DFT results

trigonal LiKSO$_4$ was studied in r2SCAN, where its n$_o$ equals 1.478 and its refractive index n$_c$ (E ∥ c) equals 1.480. Measurements on LiKSO4 (hexagonal 6, P63) find a refractive index of 1.474 (at 546 nm, in the basal plane). Measurements on LiKSO4 (hexagonal, P63) find a refractive index of 1.4759 (at 486.1 nm, along c). Within r2SCAN+rVV10, HgInPSe (R3m) (remark: may be too low, without LO-TO splitting) is found to have a high-frequency edge of the phonon DOS of 344 cm^-1.